Simulation summary

formula; system; functional; remark; average length of the stretching bonds [Å]
α-cristobalite SiO₂(101) slab bearing 4.9 single silanols (≡Si-OH) per square nanometer of surface; band of the antisymmetric Si-O stretch of O bonded to two Si (one mode per cell) at the reacting site before the step O-SiMe3* + ZnEt2 → O-ZnEt* + SiMe3Et (earlier: SiMe3(NMe2) binds at O-H and loses NMe2 as HNMe2), 1.6 nm² surface cell; DFT-PBEsol; -; 1.637
amorphous InGaZnO₄ surface with 6.9 OH groups per nm²; band of the O-H stretch of OH bonded to two Zn (one mode per cell) at the reacting site before the step O-H* + MoO2Cl2 → O-MoO2Cl* + HCl, 1.2 nm² surface cell; DFT-PBEsol; one small patch, and a learned potential made the glass; 0.976